## GaGeScTe$_{4}$, free-standing 2D crystal
DFT-PBEsol results
remark: doubtful
work function φ: 5.08 eV

## S$_{2}$Se$_{2}$SnTi, free-standing 2D crystal, under an in-plane biaxial strain of -0.5%
DFT-PBE results
work function φ: 5.73 eV

## FeI$_{2}$, free-standing 2D crystal, uniaxially strained by -1% along a shortest lattice vector
DFT-PBEsol results
work function φ: 4.85 eV

## Ge$_{2}$S$_{2}$SeTe, free-standing 2D crystal
DFT-r2SCAN results
remark: doubtful
work function φ: 4.85 eV

## MnTe, free-standing 2D crystal, with the lattice vectors of CuTe
HSE03 results
remark: doubtful: this k-mesh is coarse for a metal
work function φ: 4.26 eV

## S$_{2}$Se$_{2}$TaW, free-standing 2D crystal
DFT-PBE results
remark: doubtful
work function φ: 5.53 eV

## WSn2S6, sheet
DFT-PBE results
work function φ: 6.13 eV

## HfSe$_{4}$Ta, free-standing 2D crystal
DFT-r2SCAN results
work function φ: 4.88 eV

## S$_{2}$W, free-standing 2D crystal
DFT-PBE results
work function φ: 5.67 eV

## CrS$_{4}$Ta, free-standing 2D crystal
DFT-PBE results
remark: not the ground state
work function φ: 5.57 eV

## STeV, free-standing 2D crystal
DFT-PBE results
remark: doubtful
work function φ: 4.46 eV

## CrTe2, sheet, -1.6% uniaxial strain along a shortest lattice vector
DFT-r2SCAN results
work function φ: 5.39 eV

## MoS$_{4}$Ta, free-standing 2D crystal, with the lattice vectors of TaMoSe$_{4}$
DFT-PBEsol results
work function φ: 6.11 eV

## ordered TiS$_{0.5}$Se$_{1.5}$, free-standing 2D crystal
rev-vdW-DF2 results
work function φ: 5.47 eV

## MoTe$_{2}$, free-standing 2D crystal
revPBE results
work function φ: 4.38 eV

## Te$_{2}$Ti, free-standing 2D crystal
DFT (LDA) results
work function φ: 5.01 eV

## ordered GeS$_{1.25}$Se$_{0.75}$, free-standing 2D crystal
DFT (LDA) results
remark: doubtful
work function φ: 5.78 eV

## Se$_{2}$V, free-standing 2D crystal
DFT (LDA) results
work function φ: 5.24 eV

## NbS$_{4}$Sn, free-standing 2D crystal, uniaxial ΔL/L$_{0}$ = +0.75% along the in-plane direction orthogonal to a shortest lattice vector
RPBE results
work function φ: 5.60 eV

## CoNiO$_{4}$, free-standing 2D crystal, uniaxially strained by -2% along a shortest lattice vector
WC results
work function φ: 7.80 eV

## BrFeNiP, free-standing 2D crystal, +1.6% in-plane uniaxial strain perpendicular to the shortest lattice vector, other dimensions fixed
optB88-vdW results
remark: doubtful
work function φ: 4.99 eV

## Se$_{2}$Te$_{2}$TiZr, free-standing 2D crystal, under an in-plane biaxial strain of +0.75%
DFT-r2SCAN results
remark: doubtful
work function φ: 5.02 eV

## Re₂SSe₃, freestanding sheet
DFT (LDA) results
remark: doubtful
work function φ: 4.65 eV

## HfTiS2Se2, sheet, -0.8% biaxial strain in its plane
DFT-PBEsol results
work function φ: 5.46 eV